At the r2SCAN meta-GGA level, orthorhombic Ca$_2$RhSi$_3$ (Fmmm, #69) shows an electronic density of states at the Fermi level N(E$_F$) of 0.52 per eV per atom.

At the r²SCAN shifted to the HSE06 gap level, triclinic Ba$_3$Al$_2$(PO$_4$)$_4$ (P-1, #2) shows a refractive index n (λ → ∞) of 1.61, an electronic part of the relative permittivity (ε$_{el}$) of 2.60, a refractive index n (λ = 589 nm) of 1.62, a birefringence in the long-wavelength limit of 0.007, a Δn(589 nm) of 0.007 and an Abbe value of 77.